DFT results

When an extra Ar atom in amorphous WSi2 (mean over cells, without zero-point energy) is calculated with RPBE on rescaled r2SCAN geometries (remark: not checked against measurements; a site's energy may be too low, if the glass itself settled; a cell of the glass isn't fully settled; a most stable site has a host atom moved to another place, and a lower one may have been missed; a learned potential made the glass), the solution energy at the most stable site (per atom, from Ar gas) is 4.59 eV.
When one additional B atom incorporated in an amorphous Ti42Si8N50 matrix (in one cell, at the most stable site, with nearby atoms N 1.43, N 1.46, Si 2.06, Ti 2.39, Ti 2.76 Å away, without zero-point energy) is calculated with PBEsol on rescaled r2SCAN geometries (remark: not checked against measurements; a most stable site has a host atom moved to another place, and a lower one may have been missed; a learned potential made the glass), the solution energy at the most stable site (per atom, from α-rhombohedral B) is -0.81 eV.
When one additional O atom incorporated in an amorphous Ti38B25N37 matrix (energetically most favourable site in one cell, with titanium neighbours 1.93, 2.04 and 2.08 Å away, ZPVE omitted) is calculated with r2SCAN meta-GGA (remark: not checked against measurements; a most stable site has a host atom moved to another place, and a lower one may have been missed; a learned potential made the glass), the solution energy at the most stable site (per atom, from triplet O2 gas) is -4.79 eV.